First-principles data

At the r2SCAN+rVV10 level, Sr/W co-substituted Pca2₁ Hf₀.₅Zr₀.₅O₂ (Sr on 3.12% of cation sites, W on 3.12% of cation sites) (σ = 0, single SQS configuration, Hf₁₅Zr₁₅SrWO₆₄) shows a mean Bader charge of Sr of 1.59 e, a mean Bader charge of Hf of 2.73 e, a mean Bader charge of Zr of 2.69 e, a mean Bader charge of W of 3.13 e and a mean Bader charge of O of -1.34 e.